rutile TiO2 (P42/mnm) by RPA@r²SCAN => E − E_anatase 2.54 meV per atom